Crystal, Symmetry, Method, Magnetic moment [μB/atom]
Fe5Pt4Mn, P4/mmm, GGA-PBEsol, 1.84